Simulation summary

compound  space group  functional  calculated Eg^dir [eV]
monoclinic ordered CdS0.2Se0.2Te0.6  Cm, no. 8  HSE06 hybrid DFT  1.192